Formula & Symmetry & System & Method & Remark & Lattice thermal conductivity suppression (1 − κ_L/κ_L,0) at 300 K [%] & Extra thermal resistivity at T = 300 K [m K/kW] \\
\hline
aluminium nitride & - & As_i, defects of charge -1 at 1×10²⁰ cm⁻³, no scattering by free electrons or holes, mean over crystal directions & r²SCAN + T-matrix and Boltzmann transport & this method missed its lab check on dopants that give free carriers; the defect's scattering is probably a little low; rough, as an atom is too loosely held to be harmonic & 80 & 12 \\
zinc-blende GaP & F-43m & Al on Ga's site, neutral, 1e20 defects/cm³ & PBEsol (partly with r²SCAN force constants) + T-matrix and Boltzmann transport & the same calculation in r2SCAN missed its lab check & 27 & 3.8 \\
3C-SiC & F-43m & Mn on Si's site, charge +1, 2 unpaired electrons, no free-carrier scattering, 1e20 defects/cm³ & PBEsol (partly with r²SCAN force constants) + T-matrix and Boltzmann transport & the same calculation in r2SCAN missed its lab check on dopants that give free carriers; the defect's scattering is probably a little low; leaves out scattering by the defect's spin or reorientation; may not be converged in the phonon mesh; from a small supercell, whose images affect the defect strongly & 47 & 1.8 \\
gallium(III) nitride & - & F_i, defects of charge -1 at 1×10²⁰ cm⁻³, no scattering by free electrons or holes, mean over crystal directions & HSE06 (partly with r²SCAN force constants) + T-matrix and Boltzmann transport & the same calculation in r2SCAN missed its lab check on dopants that give free carriers; the defect's scattering is probably a little low & 30 & 1.8 \\